DFT results

SiO<sub>2</sub> model cluster Si(OH)<sub>2</sub>F-OSi(OH)<sub>3</sub> at the first transition state of its silicon–oxygen bond cleavage by H<sub>3</sub>PO<sub>4</sub> in aqueous medium, 6 further explicit waters, etchant at 1 mol/L, associative path; at this point: Si-O forms | ωB97M-V/SMD//B3LYP-D4 | Wiberg index of the scissile Si–O bond to the leaving group: 0.72 | IAO net charge q(Si) of the central atom: 1.96 e | partial charge on the leaving oxygen from intrinsic atomic orbital analysis: -1.02 e | Wiberg bond index of the forming Si–O bond: 0.21
intermediate of acidic H<sub>3</sub>O⁺ hydrolysis breaking the Si–O bond of the SiO<sub>2</sub> model cluster Si(OH)<sub>3</sub>-OSi(OSiH<sub>3</sub>)<sub>3</sub> in water, 3 further explicit waters, etchant at 1 mol/L, associative path; at this point: adduct | ωB97M-V/SMD//B3LYP-D4 | Wiberg index of the scissile Si–O bond to the leaving group: 0.38 | IAO net charge q(Si) of the central atom: 1.89 e | partial charge on the leaving oxygen from intrinsic atomic orbital analysis: -0.84 e
the first intermediate in the aqueous cleavage of the Si-O bond of Si(OH)3-OH by H3PO4, 2 further explicit waters, etchant at 1 mol/L, associative path; at this point: adduct | ωB97M-V/SMD//B3LYP-D4 | Wiberg index of the scissile Si–O bond to the leaving group: 0.65 | IAO net charge q(Si) of the central atom: 1.89 e | partial charge on the leaving oxygen from intrinsic atomic orbital analysis: -0.87 e
intermediate in NH<sub>3</sub>-assisted hydrolysis of the Si-O bond of Si(OSiH<sub>3</sub>)<sub>3</sub>-OSiH<sub>3</sub>, a SiO<sub>2</sub> cluster model, in aqueous solution, 3 further explicit waters, etchant at 1 mol/L, associative path; at this point: adduct | ωB97M-V/SMD//B3LYP-D4 | Wiberg index of the scissile Si–O bond to the leaving group: 0.53 | IAO net charge q(Si) of the central atom: 1.84 e | partial charge on the leaving oxygen from intrinsic atomic orbital analysis: -1.01 e
third intermediate in breaking the Si-O bond of the SiO<sub>2</sub> model cluster Si(OSiH<sub>3</sub>)F<sub>2</sub>-OSiH<sub>3</sub> with water, in water, 4 further explicit waters, in pure water, associative path; at this point: adduct | ωB97M-V/SMD//B3LYP-D4 | Wiberg index of the scissile Si–O bond to the leaving group: 0.38 | IAO net charge q(Si) of the central atom: 1.97 e | partial charge on the leaving oxygen from intrinsic atomic orbital analysis: -0.85 e
second transition state in the aqueous cleavage of the Si-O bond of SiH(SiH3)2-OH (a cluster model of silicon) by water, 3 further explicit waters, in pure water, associative path; at this point: H transfer | ωB97M-V/SMD//B3LYP-D4 | Wiberg index of the scissile Si–O bond to the leaving group: 0.54 | IAO net charge q(Si) of the central atom: 0.78 e | partial charge on the leaving oxygen from intrinsic atomic orbital analysis: -0.74 e
second intermediate in the aqueous cleavage of the Si-O bond of SiF3-OGa(OH)2(H2O) (a cluster model of a silicate of Ga) by F⁻, 3 further explicit waters, etchant at 1 mol/L, associative path; at this point: adduct | ωB97M-V/SMD//B3LYP-D4 | Wiberg index of the scissile Si–O bond to the leaving group: 0.62 | IAO net charge q(Si) of the central atom: 2.07 e | partial charge on the leaving oxygen from intrinsic atomic orbital analysis: -0.85 e
fifth intermediate in the aqueous cleavage of the Si-O bond of SiF3-OAl(OH)3⁻ (a cluster model of a silicate of Al) by water, 3 further explicit waters, in pure water, associative path; at this point: adduct | ωB97M-V/SMD//B3LYP-D4 | Wiberg index of the scissile Si–O bond to the leaving group: 0.38 | IAO net charge q(Si) of the central atom: 1.95 e | partial charge on the leaving oxygen from intrinsic atomic orbital analysis: -0.86 e
fifth transition state in the aqueous cleavage of the Si-O bond of SiF3-OGa(OH)2(H2O) (a cluster model of a silicate of Ga) by F⁻, 3 further explicit waters, etchant at 1 mol/L, associative path; at this point: Si-O breaks | ωB97M-V/SMD//B3LYP-D4 | Wiberg index of the scissile Si–O bond to the leaving group: 0.06 | IAO net charge q(Si) of the central atom: 2.04 e | partial charge on the leaving oxygen from intrinsic atomic orbital analysis: -0.91 e
the second transition state in the aqueous cleavage of the Si-O bond of SiH(GeH3)2-OH (a cluster model of SiGe) by HF, 3 further explicit waters, etchant at 1 mol/L, associative path; at this point: Si-O breaks and 2 H transfers | ωB97M-V/SMD//B3LYP-D4 | Wiberg index of the scissile Si–O bond to the leaving group: 0.44 | IAO net charge q(Si) of the central atom: 0.86 e | partial charge on the leaving oxygen from intrinsic atomic orbital analysis: -0.85 e
first intermediate of Si-O bond rupture by H2O in SiF<sub>3</sub>-OSi(OH)<sub>3</sub> (cluster representation of SiO<sub>2</sub>) in aqueous solution, no further explicit waters, etchant at 1 mol/L, associative path; at this point: adduct | ωB97M-V/SMD//B3LYP-D4 | Wiberg index of the scissile Si–O bond to the leaving group: 0.71 | IAO net charge q(Si) of the central atom: 2.07 e | partial charge on the leaving oxygen from intrinsic atomic orbital analysis: -1.03 e
first intermediate in the aqueous cleavage of the Si-O bond of Si(OSiH3)2(OH)-OH (a cluster model of SiO2) by HO2⁻ (keeping its O-O bond), 3 further explicit waters, etchant at 1 mol/L, associative path; at this point: adduct | ωB97M-V/SMD//B3LYP-D4 | Wiberg index of the scissile Si–O bond to the leaving group: 0.64 | IAO net charge q(Si) of the central atom: 1.85 e | partial charge on the leaving oxygen from intrinsic atomic orbital analysis: -0.86 e
the second transition state in the aqueous cleavage of the Si-O bond of Si(OH)3-OB(OH)2 (a cluster model of borosilicate glass) by HF with HCl, 3 further explicit waters, etchant at 1 mol/L, its parts already together, associative path; at this point: H transfer | ωB97M-V/SMD//B3LYP-D4 | Wiberg index of the scissile Si–O bond to the leaving group: 0.45 | IAO net charge q(Si) of the central atom: 1.93 e | partial charge on the leaving oxygen from intrinsic atomic orbital analysis: -0.80 e
third transition state in the aqueous cleavage of the Si-O bond of Si(OH)3-OC(O)CH3 (a cluster model of deposited SiO2) by HF, 3 further explicit waters, etchant at 1 mol/L, associative path; at this point: Si-O breaks and H transfer | ωB97M-V/SMD//B3LYP-D4 | Wiberg index of the scissile Si–O bond to the leaving group: 0.39 | IAO net charge q(Si) of the central atom: 1.94 e | partial charge on the leaving oxygen from intrinsic atomic orbital analysis: -0.63 e
second transition state in the aqueous cleavage of the Si-O bond of SiF3-OAl(OH)2(H2O) (a cluster model of a silicate of Al) by HF, 3 further explicit waters, etchant at 1 mol/L, associative path; at this point: H transfer | ωB97M-V/SMD//B3LYP-D4 | Wiberg index of the scissile Si–O bond to the leaving group: 0.64 | IAO net charge q(Si) of the central atom: 2.06 e | partial charge on the leaving oxygen from intrinsic atomic orbital analysis: -0.95 e
first intermediate in the aqueous cleavage of the Si-O bond of Si(NH2)2(OH)-OSiH3 (a cluster model of silicon oxynitride) by HO2⁻ (keeping its O-O bond), 3 further explicit waters, etchant at 1 mol/L, associative path; at this point: adduct | ωB97M-V/SMD//B3LYP-D4 | Wiberg index of the scissile Si–O bond to the leaving group: 0.49 | IAO net charge q(Si) of the central atom: 1.79 e | partial charge on the leaving oxygen from intrinsic atomic orbital analysis: -1.02 e
first transition state in the aqueous cleavage of the Si-O bond of Si(CH3)(OH)2-OSiH3 (a cluster model of a low-k organosilicate) by water, 2 further explicit waters, in pure water, associative path; at this point: Si-O forms and 2 H transfers | ωB97M-V/SMD//B3LYP-D4 | Wiberg index of the scissile Si–O bond to the leaving group: 0.52 | IAO net charge q(Si) of the central atom: 1.78 e | partial charge on the leaving oxygen from intrinsic atomic orbital analysis: -1.04 e | Wiberg bond index of the forming Si–O bond: 0.51
second intermediate in the aqueous cleavage of the Si-O bond of Si(OH)3-OAs(OH)2 (a cluster model of arsenic-doped oxide) by H2F3⁻, 3 further explicit waters, etchant at 1 mol/L, associative path; at this point: adduct | ωB97M-V/SMD//B3LYP-D4 | Wiberg index of the scissile Si–O bond to the leaving group: 0.36 | IAO net charge q(Si) of the central atom: 1.92 e | partial charge on the leaving oxygen from intrinsic atomic orbital analysis: -0.79 e | Wiberg bond order (WBO) of the new silicon–fluorine bond: 0.51
second intermediate in the aqueous cleavage of the Si-O bond of Si(OH)3-OB(OH)3⁻ (a cluster model of borosilicate glass) by H2F3⁻, 3 further explicit waters, etchant at 1 mol/L, associative path; at this point: adduct | ωB97M-V/SMD//B3LYP-D4 (remark: continuum solvation is poor at so high a charge) | Wiberg index of the scissile Si–O bond to the leaving group: 0.35 | IAO net charge q(Si) of the central atom: 1.91 e | partial charge on the leaving oxygen from intrinsic atomic orbital analysis: -0.73 e | Wiberg bond order (WBO) of the new silicon–fluorine bond: 0.51
TS2 for cleavage of the Si–O bond of the SiO<sub>2</sub> model cluster Si(OSiH<sub>3</sub>)<sub>2</sub>(OH)-OH by HF in water, 3 further explicit waters, etchant at 1 mol/L, associative path; at this point: 3 H transfers | ωB97M-V/SMD//B3LYP-D4 | Wiberg index of the scissile Si–O bond to the leaving group: 0.65 | IAO net charge q(Si) of the central atom: 1.90 e | partial charge on the leaving oxygen from intrinsic atomic orbital analysis: -0.85 e
second transition state in the aqueous cleavage of the Si-O bond of Si(OH)3-OAs(OH)2 (a cluster model of arsenic-doped oxide) by HF with H3PO4, 3 further explicit waters, etchant at 1 mol/L, its parts already together, associative path; at this point: H transfer | ωB97M-V/SMD//B3LYP-D4 | Wiberg index of the scissile Si–O bond to the leaving group: 0.48 | IAO net charge q(Si) of the central atom: 1.91 e | partial charge on the leaving oxygen from intrinsic atomic orbital analysis: -0.86 e
first transition state in the aqueous cleavage of the Si-O bond of SiH(SiH3)2-OH (a cluster model of silicon) by water (helped by H3PO4), 3 further explicit waters, etchant at 1 mol/L, associative path; at this point: Si-O forms and H transfer | ωB97M-V/SMD//B3LYP-D4 | Wiberg index of the scissile Si–O bond to the leaving group: 0.56 | IAO net charge q(Si) of the central atom: 0.61 e | partial charge on the leaving oxygen from intrinsic atomic orbital analysis: -0.76 e | Wiberg bond index of the forming Si–O bond: 0.14
third transition state in the aqueous cleavage of the Si-O bond of Si(OH)2-O in the ring Si(OH)2O(SiH2O)3 (a cluster model of SiO2) by HF, 3 further explicit waters, etchant at 1 mol/L, associative path; at this point: H transfer | ωB97M-V/SMD//B3LYP-D4 | Wiberg index of the scissile Si–O bond to the leaving group: 0.41 | IAO net charge q(Si) of the central atom: 1.92 e | partial charge on the leaving oxygen from intrinsic atomic orbital analysis: -0.91 e
the first intermediate in the aqueous cleavage of the Si-O bond of Si(OH)3-OSi(CH3)3 (a cluster model of a silylated oxide or low-k film) by H3PO4, 3 further explicit waters, etchant at 1 mol/L, associative path; at this point: adduct | ωB97M-V/SMD//B3LYP-D4 | Wiberg index of the scissile Si–O bond to the leaving group: 0.71 | IAO net charge q(Si) of the central atom: 1.88 e | partial charge on the leaving oxygen from intrinsic atomic orbital analysis: -1.01 e
intermediate in the aqueous cleavage of the Si-O bond of Si(OH)3-OSi(NH2)3 (a cluster model of silicon oxynitride) by HF2⁻, 3 further explicit waters, etchant at 1 mol/L, associative path; at this point: adduct | ωB97M-V/SMD//B3LYP-D4 | Wiberg index of the scissile Si–O bond to the leaving group: 0.64 | IAO net charge q(Si) of the central atom: 1.90 e | partial charge on the leaving oxygen from intrinsic atomic orbital analysis: -1.01 e | Wiberg bond order (WBO) of the new silicon–fluorine bond: 0.44
second transition state in the aqueous cleavage of the Si-O bond of Si(OH)3-OPO(OH)2 (a cluster model of phosphosilicate glass) by HO2⁻ (keeping its O-O bond), 3 further explicit waters, etchant at 1 mol/L, associative path; at this point: Si-O breaks | ωB97M-V/SMD//B3LYP-D4 | Wiberg index of the scissile Si–O bond to the leaving group: 0.25 | IAO net charge q(Si) of the central atom: 1.89 e | partial charge on the leaving oxygen from intrinsic atomic orbital analysis: -1.04 e
intermediate in the aqueous cleavage of the Si-O bond of Si(C6H5)(OH)2-OSiH3 (a cluster model of a low-k film or a silane's monolayer) by OH⁻, 3 further explicit waters, etchant at 1 mol/L, associative path; at this point: adduct | ωB97M-V/SMD//B3LYP-D4 | Wiberg index of the scissile Si–O bond to the leaving group: 0.51 | IAO net charge q(Si) of the central atom: 1.77 e | partial charge on the leaving oxygen from intrinsic atomic orbital analysis: -1.04 e
first transition state in the aqueous cleavage of the Si-O bond of Si(OSi(OH)3)2(OH)-OSi(OH)3 (a cluster model of SiO2) by H3PO4, 3 further explicit waters, etchant at 1 mol/L, associative path; at this point: Si-O forms | ωB97M-V/SMD//B3LYP-D4 | Wiberg index of the scissile Si–O bond to the leaving group: 0.68 | IAO net charge q(Si) of the central atom: 1.91 e | partial charge on the leaving oxygen from intrinsic atomic orbital analysis: -1.01 e | Wiberg bond index of the forming Si–O bond: 0.22
first transition state in the aqueous cleavage of the Si-O bond of Si(OH)3-OAs(OH)2 (a cluster model of arsenic-doped oxide) by HF with HCl, 3 further explicit waters, etchant at 1 mol/L, its parts already together, associative path; at this point: Si-F forms and H transfer | ωB97M-V/SMD//B3LYP-D4 | Wiberg index of the scissile Si–O bond to the leaving group: 0.75 | IAO net charge q(Si) of the central atom: 1.91 e | partial charge on the leaving oxygen from intrinsic atomic orbital analysis: -0.95 e | Wiberg bond index of the forming Si–F bond: 0.19
second intermediate in the aqueous cleavage of the Si-O bond of SiF-O at a corner of the cube Si8O12, whose other corners bear H (a cluster model of SiO2) by HF, 3 further explicit waters, etchant at 1 mol/L, associative path; at this point: adduct | ωB97M-V/SMD//B3LYP-D4 | Wiberg index of the scissile Si–O bond to the leaving group: 0.33 | IAO net charge q(Si) of the central atom: 2.00 e | partial charge on the leaving oxygen from intrinsic atomic orbital analysis: -0.86 e
fourth transition state in the aqueous cleavage of the Si-O bond of Si(NH2)3-OSiH3 (a cluster model of silicon oxynitride) by two HF, 3 further explicit waters, etchant at 1 mol/L, its parts already together, associative path; at this point: Si-O breaks | ωB97M-V/SMD//B3LYP-D4 | Wiberg index of the scissile Si–O bond to the leaving group: 0.10 | IAO net charge q(Si) of the central atom: 1.89 e | partial charge on the leaving oxygen from intrinsic atomic orbital analysis: -1.06 e
first intermediate in the aqueous cleavage of the Si-O bond of SiF3-OH by H3PO4 with H3O⁺, 3 further explicit waters, etchant at 1 mol/L, its parts already together, associative path; at this point: adduct | ωB97M-V/SMD//B3LYP-D4 | Wiberg index of the scissile Si–O bond to the leaving group: 0.68 | IAO net charge q(Si) of the central atom: 2.04 e | partial charge on the leaving oxygen from intrinsic atomic orbital analysis: -0.85 e